Computed values

one HCl molecule on free-standing monolayer h-BN with a triangular 16-atom hole (ten B and six N) whose 12 rim atoms are replaced by O, the relaxed defect's two sides differ, and one is called the upper, in its physisorption well on the upper side
functional: r2SCAN+rVV10
calculated E_gap(Γ) for a sheet supercell of 112 atoms: 5.58 eV

single Ar atom on free-standing 1H-MoSe₂ (monolayer), O_Se substitutional defect on the upper face, at its physisorption minimum on the upper side
functional: r2SCAN+rVV10
calculated E_gap(Γ) for a sheet supercell of 81 atoms: 1.53 eV